{"formula": "Mg3In2S6", "sg": "R3", "xc": "r2SCAN+rVV10", "spontaneous polarisation [μC/cm²]": 52.1, "upper-bound estimate of the polarization reversal barrier Eb [meV/atom]": 28.7, "upper bound to the double-well depth of the polar distortion [meV/atom]": 17.6, "ideal polarisation reversal field (upper limit) [MV/cm]": 14.0, "total-energy difference E(nonpolar reference) − E(polar) [meV/atom]": 17.6}
{"formula": "KNdGeS₄", "sg": "#4", "xc": "r2SCAN+rVV10", "remark": "4f levels left out", "spontaneous polarisation [μC/cm²]": 9.1, "upper-bound estimate of the polarization reversal barrier Eb [meV/atom]": 5.8, "upper bound to the double-well depth of the polar distortion [meV/atom]": 5.8, "ideal polarisation reversal field (upper limit) [MV/cm]": 6.1, "total-energy difference E(nonpolar reference) − E(polar) [meV/atom]": 5.8}
{"formula": "Ba₂YScTe₅", "sg": "#36", "xc": "r2SCAN+rVV10", "spontaneous polarisation [μC/cm²]": 24.3, "upper-bound estimate of the polarization reversal barrier Eb [meV/atom]": 57.3, "upper bound to the double-well depth of the polar distortion [meV/atom]": 57.3, "ideal polarisation reversal field (upper limit) [MV/cm]": 44.3, "total-energy difference E(nonpolar reference) − E(polar) [meV/atom]": 57.3}
{"formula": "Rb₂NaAl₆F₂₁", "sg": "#5", "xc": "DFT (r2SCAN)", "spontaneous polarisation [μC/cm²]": 3.6, "upper-bound estimate of the polarization reversal barrier Eb [meV/atom]": 1.7, "upper bound to the double-well depth of the polar distortion [meV/atom]": 1.7, "ideal polarisation reversal field (upper limit) [MV/cm]": 9.3, "total-energy difference E(nonpolar reference) − E(polar) [meV/atom]": 1.7}